compound & case & method & remark & quadrupole coupling C_Q of ¹⁷O [MHz] \\
\hline
amorphous In-Zn-O with In:Zn = 1:1 & O atom (bonded to 2 In and 1 Zn at 1.92 to 2.13 Å), defect-free, quenched sample 7 & LAK on r2SCAN geometries & such values missed their lab check; a learned potential made the glass & 4.86 \\